DFT results

Formula, Case, Theory, Remark, "Fermi level, counted upwards from the conduction band minimum, at which the ion takes two electrons and parts into a neutral O vacancy and a distant ion (charge +1) [eV]"
F_O defect in amorphous InGaZnO4, "O site, d(O–In) = 2.06, 2.21, 2.24 Å and d(O–Zn) = 2.16 Å in the defect-free structure", DD-PBE0, a learned potential made the glass; not checked against measurements; one site in one model, -0.15